DFT results

At the r²SCAN level, Sr2Ca2Bi2S (space group I4/mmm) shows a hole mass (harmonic mean over directions) of 0.281 m_e. According to r2SCAN+D3(BJ)+SOC, HgB₂C₈N₈ (space group P3̄m1) (remark: doubtful) has a hole mass (harmonic mean over directions) of 5.617 m_e. According to vdW-DF3-opt1, AgAuLiPO₄ (space group I4̄) (remark: doubtful: the gap is so narrow that the bands may be inverted) has a hole mass (harmonic mean over directions) of 3.253 m_e. According to r2SCAN+D3(BJ), SrGeSe₃ (space group C2/m) has a hole mass (harmonic mean over directions) of 0.792 m_e. According to r²SCAN, ScInCrWO₈ (space group P3m1) (remark: doubtful) has a hole mass (harmonic mean over directions) of 1.883 m_e. According to r2SCAN+rVV10, Hf₂ZrNi₃PdAs₄ (space group Cm) has a hole mass (harmonic mean over directions) of 0.574 m_e and an energy of mixing from Hf2ZrNi4As4 and Hf2ZrPd4As4 in the I-42m structure of 5.322 meV/atom. According to WC, zircon-type YAsO₄ (space group I4₁/amd) has a hole mass (harmonic mean over directions) of 2.801 m_e. According to r2SCAN+D3(BJ), P₈Se₁₁S (space group P1) (remark: doubtful) has a hole mass (harmonic mean over directions) of 1.564 m_e. According to HSE06+D3(BJ), Al4Se5S (space group Cm) has a hole mass (harmonic mean over directions) of 0.597 m_e, a shear modulus (Hill average) of 25.77 GPa, a Young's modulus (Hill average) of 65.27 GPa, a highest zone-centre vibration of the computed cell of 469.0 cm⁻¹, an energy of mixing from Al2S3 and Al2Se3 in the Cmc21 structure of 9.308 meV/atom and a Poisson's ratio (Hill average) of 0.267. At the EV93 level, InGaSe₃ (space group C2/m) shows a hole mass (harmonic mean over directions) of 0.973 m_e. At the PBEsol level, Rb₂CdZn₂O₄ (space group C2/m) (remark: doubtful) shows a hole mass (harmonic mean over directions) of 1.594 m_e. According to rVV10, a freestanding sheet of Sc₂O₂ClBr (space group Pmm2) (2 monolayers) has a hole mass (harmonic mean over directions) of 1.160 m_e. According to r²SCAN, Cd₄ZnSTe₄ (space group Imm2) has a hole mass (harmonic mean over directions) of 0.249 m_e. At the PBEsol level, Hf₃ZrN₄O₂ (space group Amm2) (remark: doubtful: it relaxed to a cell whose proportions differ from the given one's by over 8%) shows a hole mass (harmonic mean over directions) of 0.552 m_e and an energy of mixing from Zr2N2O and Hf2N2O in the I4/mmm structure of 1.019 meV/atom. According to rSCAN, MgV₂O₆ (space group C2/m) (remark: doubtful) has a hole mass (harmonic mean over directions) of 4.286 m_e. At the r2SCAN+SOC level, IrPTe (space group Pca2₁) shows a hole mass (harmonic mean over directions) of 0.416 m_e.